Computed values

Formula, Space group, Case, Functional, Result
FePt2Zn, P4/mmm, +1.2% biaxial strain in the (001) plane, SOGGA, "mean in-plane stress, positive in tension 3.069 GPa"
CaO3Sn, P4/mbm, -, TASK, hole mass (harmonic mean over directions) 1.068 m_e; median energy of the optical transitions 10.95 eV